Calculated properties

| formula | space group | expt. | functional | result |
|---|---|---|---|---|
| Li2HgGeSe4 | Pna2_1 | Li2HgGeSe4 (orthorhombic, Pmn21): density 5.119 g/cm³ (calculated from X-ray cell) | r2SCAN+rVV10 | mass per unit volume 5.08 g/cm3; E_compound − E_competing phases -3 meV per atom; atomisation energy per atom 3.10 eV/atom |
| PbLu5Y6O18 | Pm | - | r²SCAN | mass per unit volume 7.20 g/cm3; atomisation energy per atom 6.90 eV/atom |
| MnCoGe | Pnma | - | r²SCAN | mass per unit volume 7.96 g/cm3; E_compound − E_competing phases 21 meV per atom; atomisation energy per atom 4.17 eV/atom |
| NbPS | Immm | density 5.29 g/cm³ (powder) | r2SCAN+rVV10 | mass per unit volume 5.32 g/cm3; E_compound − E_competing phases 31 meV per atom; atomisation energy per atom 5.46 eV/atom; N(EF) 0.48 per eV per atom |
| Ba2Sr(O2)3 | C2/m | - | r²SCAN | mass per unit volume 5.39 g/cm3; E_compound − E_competing phases 12 meV per atom; atomisation energy per atom 4.63 eV/atom |
| La3Cu4Sn4 | Immm | - | r²SCAN | mass per unit volume 7.55 g/cm3; E_compound − E_competing phases 6 meV per atom; atomisation energy per atom 4.24 eV/atom; N(EF) 0.25 per eV per atom |
| MgGaAlSnO6 | Pna21 | - | r²SCAN | mass per unit volume 5.23 g/cm3; E_compound − E_competing phases 61 meV per atom; atomisation energy per atom 5.33 eV/atom |
| Sc6RuPd2 | P-62m | - | r²SCAN | mass per unit volume 5.31 g/cm3; atomisation energy per atom 4.85 eV/atom; N(EF) 1.547 per eV per atom |
| Cu9O10 | P-1 | - | r2SCAN+U+rVV10 | mass per unit volume 6.12 g/cm3; E_compound − E_competing phases 69 meV per atom |
| Hf7Al3B20 | P6/mmm | - | r²SCAN | mass per unit volume 9.02 g/cm3; E_compound − E_competing phases 57 meV per atom; atomisation energy per atom 6.68 eV/atom; N(EF) 0.13 per eV per atom |
| Hf3Sb2N2 | R-3m | - | r²SCAN | mass per unit volume 10.58 g/cm3; E_compound − E_competing phases 142 meV per atom; atomisation energy per atom 5.98 eV/atom; N(EF) 0.28 per eV per atom |
| K2Na3In4I9 | I4/mmm | - | r2SCAN+rVV10 | mass per unit volume 4.14 g/cm3; E_compound − E_competing phases 44 meV per atom; atomisation energy per atom 2.66 eV/atom |